First-principles data

Formula & Case & Method & Result \\
\hline
monoclinic hafnium oxide & La-Li pair (La_Hf–Li_i), charge +1, spin 1/2, about C1 symmetry, nucleus: O with 1 Li at 2.02 Å, 2 Hf at 2.03 to 2.11 Å, 1 O at 2.13 Å and 1 La at 2.45 Å, 2.13 Å from the atom with the most spin & PBEsol on HSE06 geometries & ¹⁷O A_iso -37.4 MHz; electron–nuclear dipolar coupling constant T for ¹⁷O (A∥ = A_iso + 2T) -55.6 MHz; nuclear quadrupole coupling constant of ¹⁷O -4.81 MHz; spin density integrated over the atom's Voronoi cell 0.346 electrons \\
corundum (alumina) & Hg at the Al position (Hg_Al), charge 0, spin 1/2, about C1 symmetry, nucleus: O with 3 Al at 1.82 to 1.94 Å and 1 Hg at 2.08 Å, 3.0 Å from the atom with the most spin & HSE06 & ¹⁷O A_iso -12.0 MHz; electron–nuclear dipolar coupling constant T for ¹⁷O (A∥ = A_iso + 2T) -15.8 MHz; spin density integrated over the atom's Voronoi cell 0.085 electrons; atomic s spin population ρs (PAW sphere) 0.002 electrons; PAW-sphere p spin population of the atom 0.078 electrons \\